Formula	System	Functional	Local spin population from Voronoi analysis [electrons]
diamond cubic Si	In–B defect pair (In_Si–B_Si), charge -1, spin 1/2, about C3v symmetry, nucleus: Si with 4 Si at 2.35 to 2.36 Å, 6.25 Å from the atom with the most spin, mean of 3 alike	PBEsol on HSE06 geometries	0.018